Computed values

We ran r²SCAN on SrAu3Ga4 [P4/mmm, no. 123] and found that its theoretical density is 9.62 g/cm^3, its energy relative to the most stable decomposition products is 2 meV atom⁻¹, its E_coh per atom is 3.41 eV/atom and its DOS at the Fermi level is 0.34 per eV per atom.
When SrNiSi [P-6m2, no. 187] is calculated with r²SCAN, the theoretical density is 4.49 g/cm^3, the energy relative to the most stable decomposition products is 130 meV atom⁻¹, the E_coh per atom is 4.12 eV/atom and the DOS at the Fermi level is 1.00 per eV per atom.
We ran r²SCAN on Y12Co6Bi [Im-3, no. 204] and found that its theoretical density is 5.82 g/cm^3, its energy relative to the most stable decomposition products is 13 meV atom⁻¹, its E_coh per atom is 4.41 eV/atom and its DOS at the Fermi level is 0.53 per eV per atom.
When Ga7Pb2 [P-31m, no. 162] is calculated with r²SCAN, the theoretical density is 7.41 g/cm^3, the energy relative to the most stable decomposition products is 161 meV atom⁻¹, the E_coh per atom is 2.67 eV/atom and the DOS at the Fermi level is 0.37 per eV per atom.
When Li2CeP2 [P-3m1, no. 164] is calculated with r2SCAN+rVV10, the theoretical density is 3.64 g/cm^3, the energy relative to the most stable decomposition products is 14 meV atom⁻¹ and the E_coh per atom is 4.06 eV/atom. As measured, Li2CeP2 (P-3m1) has a density of 3.45 g/cm³ (hexagonal, X-ray density, X-ray diffraction).
When KAg2AsO4 [I-42m] is calculated with r2SCAN+rVV10, the theoretical density is 5.47 g/cm^3, the energy relative to the most stable decomposition products is -15 meV atom⁻¹ and the E_coh per atom is 3.89 eV/atom.
When Co3CuN [Pm-3m] is calculated with revTPSS, the theoretical density is 8.35 g/cm^3 and the DOS at the Fermi level is 0.67 per eV per atom.
When KGa3 [I-4m2, no. 119] is calculated with r2SCAN+rVV10, the theoretical density is 4.40 g/cm^3, the energy relative to the most stable decomposition products is -10 meV atom⁻¹ and the E_coh per atom is 2.73 eV/atom.
We ran r²SCAN on Cs5Te3 [I4/m] and found that its theoretical density is 4.37 g/cm^3, its energy relative to the most stable decomposition products is -7 meV atom⁻¹ and its E_coh per atom is 2.49 eV/atom.
When SrZn5 [P6/mmm, no. 191] is calculated with r²SCAN, the theoretical density is 6.30 g/cm^3, the energy relative to the most stable decomposition products is 27 meV atom⁻¹, the E_coh per atom is 1.75 eV/atom and the DOS at the Fermi level is 0.33 per eV per atom.
When breyite (calcium metasilicate) [P-1, no. 2] is calculated with r²SCAN, the theoretical density is 3.08 g/cm^3, the energy relative to the most stable decomposition products is 14 meV atom⁻¹ and the E_coh per atom is 6.32 eV/atom. Measurements on it find a density of 2.92 g/cm³ (wollastonite (triclinic), 293 K).
When ZnSiAsP [Cc, no. 9] is calculated with r²SCAN, the theoretical density is 4.11 g/cm^3, the energy relative to the most stable decomposition products is 4 meV atom⁻¹ and the E_coh per atom is 3.44 eV/atom.